Computed values

Sc5GaN6 (C2/m), +4.5% shear strain between [001] and [010] | PBE (remark: doubtful: the gap is so narrow that the bands may be inverted) | electron band mass 0.24 m_e